DFT results

GGA-PBE gives Co$_4$HfZrSi$_4$ in Cmmm a DOS within ~0.4 eV of E$_F$ of 0.596 states/eV per atom.

GGA-PBE predicts that neutral $\mathrm{V_{Si}}$ (site 2 of 7) in Ge$_5$Si$_7$ in Cm (36-atom simulation cell, Ge-rich chemical potentials) (remark: doubtful: it includes the strain energy of another functional's geometry) has an energy of formation of 2.78 eV.

LDA predicts that the scandium aluminate (100) surface in C2/m (18.5-Å-thick slab) (remark: doubtful: it includes the strain energy of another functional's geometry) has a specific surface energy of 0.80 J/m2.

LDA predicts that NaAlSi in P4/nmm has a DOS within ~0.4 eV of E$_F$ of 0.156 states/eV per atom.

PBE+D3(BJ) gives the wurtzite indium arsenide (11-20) surface in P6$_3$mc (4.4-Å-thick slab) (remark: doubtful: it includes the strain energy of another functional's geometry) a specific surface energy of 0.52 J/m2. As measured, InAs (F-43m) has a surface energy of 0.43 J/m² (single crystal, (110) face, indentation).

GGA-PBEsol predicts that the NiCuSe$_2$S$_2$ (110) surface in P2/m (8.7-Å-thick slab) has a work function φ of 4.96 eV.

r²SCAN gives Ta$_2$BP in R-3m a cell parameter a of 3.360 Å and a c-axis lattice parameter of 17.32 Å.

GFN1-xTB (tight binding) predicts that ordered Sn$_{0.2}$Si$_{0.8}$C in R3m has a volume per atom of 11.7 Å^3/atom.

GGA-PBEsol predicts that a two-dimensional crystal of TaSnTe$_2$Se$_2$ (remark: doubtful) has a work function φ of 5.20 eV.

GGA-PBEsol predicts that neutral $\mathrm{Zn_{Ni}}$ in ZrNi$_4$Zn in F-43m (24 atoms/cell) has a DOS within ~0.4 eV of E$_F$ of 0.691 states/eV per atom.

LDA predicts that a (100)-oriented film of AgIn (roughly 7 angstroms thick, using the ordered phase's crystallographic axes, outermost indium atoms replaced by aluminum) has a work function φ of 4.48 eV.

GGA-PBEsol gives the (10-10) surface of TaMoN2 in P-3m1 (5.0 Å film) a specific surface energy of 2.19 J/m2.

LDA predicts that neutral $\mathrm{V_{O}}$ (site 5 of 6) in CaZnO$_2$ in P3m1 (36 atoms/cell) has a calculated max. energy gap near E$_F$ of 0.942 eV and a calculated energy gap between occupied and unoccupied states of 0.805 eV.

GGA-PBEsol predicts that the AlB$_2$N$_2$P (100) surface in Imm2 (5.1-Å-thick slab) has an electron affinity (EA) of 4.59 eV.

GGA-PBEsol gives neutral $\mathrm{Sn_{Se}}$ (site 1 of 2) in SnPb$_5$S$_4$Se$_2$ in P2/m (24-atom supercell, elemental reference states) an energy of formation of 2.33 eV.

GGA-PBE gives the NiFe (11-20) surface in R-3m (6.3-Å-thick slab) a net magnetization of 1.76 μB/atom.

GGA-PBEsol predicts that $\mathrm{Sn_{Al}}$ (next to 6 Al and 6 Mn) in VMnAlC in P-6m2 (25% Sn substitution) has a DOS within ~0.4 eV of E$_F$ of 0.784 states/eV per atom, a spin polarization near E$_F$ of 4.42 %, a total magnetic moment per cell of 5.591 μ_B and a largest local spin magnetic moment μ$_{spin}$ of 1.364 μ_B.

r²SCAN gives the Li$_3$In (110) surface in Fm-3m (4.7-Å-thick slab) a calculated bandgap of 0.00 eV.

GGA-PBE gives magnesium metagermanate in C2/m a mean clamped-ion dielectric constant of 3.403 and a zero-frequency electronic refractive index (directional average) of 1.845. Measurements on MgGeO3 (phase not stated) find a refractive index of 1.755 (at 589 nm, middle principal value).

GGA-PBEsol gives AgCuSn in I4/mmm an enthalpy of formation of 0.01 eV/atom.

r²SCAN gives the (110) surface of Cs2NaInCl6 in Fm-3m (11.1 Å film) an electron affinity (EA) of 3.57 eV.

rev-vdW-DF2 gives the orthorhombic iridium monosilicide (100) surface (8.3-Å-thick slab) a DOS within ~0.2 eV of E$_F$ of 0.627 states/eV per atom.

optB88-vdW predicts that a sheet of ZrSe3 in P21/m (1 layer) has a calculated direct band gap of 0.564 eV.

GGA-PBEsol predicts that the tungsten mononitride (10-10) surface in P6$_3$mc (7.5-Å-thick slab) has a specific surface energy of 1.62 J/m2.

GGA-PBE predicts that Mo3ReS8 in Pmm2 has a DOS within ~0.4 eV of E$_F$ of 0.240 states/eV per atom.

PW91 predicts that the CuBiTeSe (010) surface in Pmc2$_1$ (13.1-Å-thick slab) has an ionisation energy of 4.70 eV.

SevenNet-0 (machine-learned potential) gives the VW$_2$Si$_6$ (001) surface in Fmmm (20.4-Å-thick slab) a specific surface energy of 1.31 J/m2.

GGA-PBE gives TiNbAlC in P-6m2 (remark: without LO-TO splitting) a top zone-centre optical mode of 640 1/cm.

HSE06 gives the (110) surface of stishovite (SiO2) in P42/mnm (15.0 Å film) an ionisation energy of 9.21 eV. Measurements on SiO2 (amorphous) find an ionisation energy of 9.4 eV.

GGA-PBE predicts that the CoCu (11-20) surface in P-6m2 (6.2-Å-thick slab) has a work function φ of 4.49 eV.

r²SCAN gives Ti5Al2C3 in R-3m a DOS within ~0.4 eV of E$_F$ of 0.324 states/eV per atom.

WC gives the (100) surface of Pd2GeSi in Pmn21 (6.9 Å film) a DOS within ~0.2 eV of E$_F$ of 0.351 states/eV per atom.